Calculated properties

We ran PBEsol on r2SCAN+rVV10 geometries on a free-standing (111) film of 5 cation layers cut from non-polar orthorhombic (Pbcn) HfO2 (indexed on a 4.9 × 5.7 × 5.2 Å cell, with 4 H2O taken up on each face per 48 Å² cell) (remark: the same calculation in r2SCAN+rVV10 missed its lab check) and found that its surface formation energy (mean of both faces, relative to the crystal and free H2O at 0 K) is -0.42 J/m2 and its energy of adsorption on the initially bare film, per H2O (negative when energetically favoured) is -1.343 eV.

We ran PBEsol at r2SCAN's lattice on H_i-O_i in monoclinic HZO (space group Pc, monoclinic) (polar orthorhombic phase, Hf and Zr in alternate (001) planes, charge -3, C1 symmetry, local vibrational mode: the highest of 4) and found that its harmonic wavenumber for a supercell of 96 lattice sites with single-k-point sampling is 1626 cm^-1.

When an In atom (neighbours O at 2.10, 2.13, 2.14, 2.15 and 2.17 Å; nearest metal In at 3.19 Å) in amorphous InGaZnO4 quenched at 270 K/ps (sample 1, generated by quenching, no defect introduced) is calculated with LAK ΔSCF on r2SCAN geometries (remark: not checked against measurements; a learned potential made the glass), the ΔEB(In 3d) with respect to the pristine-film In average is -0.02 eV.

We ran r2SCAN on an O atom (bonded to 3 In and 1 Ga; 3.80 Å from the defect) at interstitial H (charge +1; as a hydroxyl; nearest metals In at 2.6 Å, Zn at 2.7 Å, In at 2.7 Å, Ga at 2.7 Å and In at 2.8 Å) in amorphous In-Ga-Zn oxide (In:Ga:Zn = 3:1:1) (remark: such values missed their lab check; a learned potential made the glass) and found that its ¹⁷O quadrupolar coupling constant C_Q is 2.81 MHz and its EFG tensor asymmetry is 0.54.

We ran scalar-relativistic r2SCAN on an isolated system of one neutral nitrogen atom and one neutral phosphorus atom (pair potential normalized to the Coulomb repulsion of the bare nuclei, lowest electronic state obtained) (remark: not checked against measurements) and found that its screening function at an interatomic distance of 0.8 Å is 0.0360, its screening function at an interatomic distance of 0.9 Å is 0.0217, its screening function at an interatomic distance of 1 Å is 0.0111, its screening function at an interatomic distance of 1.1 Å is 0.00387, its screening function at an interatomic distance of 1.2 Å is -0.000856 and its screening function at an interatomic distance of 1.3 Å is -0.00374.

We ran r2SCAN+rVV10 on wurtzite ZnO with Ca on 50% of the cation sites (stress-free, one quasi-random Zn24Ca24O48 cell) and found that its volume per cation is 27.82 Å3, its unit-cell c/a ratio is 1.371 and its average internal parameter u is 0.4370.

When a v_Al center in cubic scandium trialuminide (space group Pm-3m, cubic) is calculated with RPBE + transition-state theory with r2SCAN vibrations (remark: the same calculation in r2SCAN missed its lab check on diffusion in compounds), the log10 of the defect diffusion coefficient in cm²/s at 300 °C is -9.7.

When an O atom (bonded to 2 In and 1 Ga; 3.66 Å from the defect) at an O vacancy (charge +2; the missing O was bonded to 2 In and 1 Zn; nearest metals Zn at 2.1 Å, In at 2.4 Å, In at 2.4 Å, Zn at 3.0 Å and In at 3.3 Å) in amorphous oxide with a metal composition of In:Ga:Zn = 5:1:6 is calculated with r2SCAN (remark: not checked against measurements; a learned potential made the glass; includes a lasting rearrangement of the glass; without the cell's charged background, about 0.2 eV higher per unit of positive charge; with the core hole its sign may differ), the ΔEB(O 1s, initial state) with respect to the pristine-film O average is 0.36 eV and the O 1s binding energy shift in the initial-state approximation, relative to the same atom without the defect is 0.11 eV.

When an O vacancy near the interface of amorphous HfO2 on amorphous InGa3Zn2O8 (2.0 Å into the amorphous HfO2 from interface 1, total charge +2, reaction: H in the O vacancy + H on a nearby anion → the vacancy + H2) is calculated with HISS (remark: one path at one site in one model; not checked against measurements), the activation barrier in the forward direction is 0.90 eV, the reverse barrier is 0.69 eV and the reaction energy (negative = exothermic) is 0.21 eV.

We ran r2SCAN+rVV10 on a freestanding (11-20)-oriented film of wurtzite AlN (P63mc, 10 cation layers thick) (after adsorption of 1 H2O per 27 Å² on each of the two surfaces) (remark: this method missed its lab check) and found that its surface formation energy (mean of both faces, relative to the crystal and free H2O at 0 K) is 0.91 J/m2 and its energy of adsorption on the initially bare film, per H2O (negative when energetically favoured) is -3.057 eV.

When the reaction Ti(acac)2* + Hacac(g) → Ti(acac)3* + H* (on O) at a top Ti atom (originally bonded to 5 O) on pristine anatase TiO2(101) (cell area 1.55 nm²) is calculated with RPBE//r2SCAN+rVV10 (remark: not checked against measurements; a state may be metastable; crowded by its periodic images), the reaction energy of ligand uptake is 0.22 eV.

We ran r2SCAN-D4//ωB97X-D3(BJ) on the gas-phase dissociation MgCl(OEt) → MgCl + OEt (remark: not checked against measurements; a structure keeps a stray imaginary mode) and found that its bond dissociation energy D_0 is 3.74 eV.